Simulation summary

Q: What does PET-MAD-S 1.6 (machine-learned potential) give for cubic InAg2Ca (#225) (at a pressure of 3 GPa) (remark: without LO-TO splitting)?
A: The highest zone-center phonon is 214 cm⁻¹.